NH* + * → H* + N* on Ir(100), with * a surface site; r²SCAN+rVV10//rev-vdW-DF2 (remark: the same calculation in rev-vdW-DF2 missed its lab check); activation barrier relative to the adsorbed reactant: 1.22 eV
reaction Rh(EtCp)(cod)* → Rh(cyclo[CH2CH2CHCHCH2CHCHCH])(EtCp)* + H* on Rh(111) precovered with 7.6 O per nm², 1.57 nm² cell, cod: 1,5-cyclooctadiene; optB88-vdW//rev-vdW-DF2 (remark: the same calculation in rev-vdW-DF2 missed its lab check on clean surfaces' barriers; includes a transfer of charge that depends on the cell, and is probably overstated; the layer has a lower arrangement that the search missed; the layer rearranges into a higher form than its reference, and a lower one may exist; the search may have missed a lower arrangement of the layer); activation barrier relative to the adsorbed reactant: 1.09 eV
the reaction HCOOH* → CHOH* + O* on Mo(110) precovered with 3.6 PF3 per nm², 1.12 nm² cell; optB88-vdW//rev-vdW-DF2 (remark: the same calculation in rev-vdW-DF2 missed its lab check on clean surfaces' barriers); activation barrier relative to the adsorbed reactant: 0.34 eV; reverse barrier height, Eb,rev, from products at infinite separation on the surface: 1.53 eV; change in transition-state energy from the clean surface, with both energies relative to the gas: -0.19 eV
the reaction SiCl3CH3* → SiCl2CH3* + Cl* on Co/Si-terminated CoSi2(110); rev-vdW-DF2 (remark: this method missed its lab check); activation barrier relative to the adsorbed reactant: 0.60 eV; transition-state energy relative to the gas-phase reactant: 0.12 eV
the reaction Pt(CH3)3(Cp)* → Pt(CH3)2(Cp)* + CH3* on Si-terminated PtSi(011) (axes b < a < c) precovered with 15.8 Si per nm², 1.58 nm² cell; RPBE//rev-vdW-DF2 (remark: the surface itself rearranges; the search may have missed a lower arrangement of the layer; the reactant is unbound in this method, so this means little); activation barrier relative to the adsorbed reactant: 0.60 eV
reaction RuCl2(CO)3* → RuCl2(CO)2* + CO* on Ru/Si-terminated CsCl-type RuSi(110) precovered with 3.1 N(CH3)2 per nm², slab area 0.97 × 10⁻¹⁴ cm² per cell; rev-vdW-DF2 (remark: this method missed its lab check on clean surfaces' barriers; the surface itself rearranges; the layer rearranges into a higher form than its reference, and a lower one may exist; further bonds break past the saddle); activation barrier relative to the adsorbed reactant: 0.67 eV; transition-state energy relative to the gas-phase reactant: -2.47 eV; change in transition-state energy from the clean surface, with both energies relative to the gas: 0.18 eV
surface reaction CH2C(O)CCHCHC_ads → CHC(O)CCHCHC_ads + H_ads on single-crystal Pt(111); r²SCAN+rVV10//rev-vdW-DF2 (remark: the same calculation in rev-vdW-DF2 missed its lab check); activation barrier relative to the adsorbed reactant: 0.72 eV
reaction Ru(CH2CHCH2)2(cod)* → Ru(cyclo[CCH2CH2CHCHCH2CH2CH])(CH2CHCH2)2* + H* on Ru(0001) precovered with 1.9 CH2CHCH2 per nm², 1.59 nm² cell, cod: 1,5-cyclooctadiene; optB88-vdW//rev-vdW-DF2 (remark: the same calculation in rev-vdW-DF2 missed its lab check on clean surfaces' barriers; the barrier may be too high, as the path starts above the reactants' lowest state); activation barrier relative to the adsorbed reactant: 1.42 eV; change in transition-state energy from the clean surface, with both energies relative to the gas: 0.67 eV
elementary step Al(CH3)3I* → Al(CH3)3* + I* on D0₂₃-type ZrAl3(110) with Al termination; RPBE//rev-vdW-DF2 (remark: an adsorbate has partly split; only an estimate, as no saddle converged); activation barrier relative to the adsorbed reactant: 0.11 eV
splitting of Hf(HI)NI2* into HfNI2* + HI* on the mixed hafnium/nitrogen-terminated HfN(100) surface; optB88-vdW//rev-vdW-DF2 (remark: the same calculation in rev-vdW-DF2 missed its lab check; freeing the products takes more than this barrier; a reactant or product has no intact minimum); activation barrier relative to the adsorbed reactant: 0.16 eV
H atom transfer from adsorbed CH3 to the Al-terminated NiAl(100) surface, leaving CH2*; RPBE//rev-vdW-DF2; activation barrier relative to the adsorbed reactant: 1.41 eV
the reaction CHCOH* → CCOH* + H* on Al/Cu-terminated η2-CuAl(001) (axes b < c < a); rev-vdW-DF2 (remark: this method missed its lab check); activation barrier relative to the adsorbed reactant: 1.54 eV; transition-state energy relative to the gas-phase reactant: -1.07 eV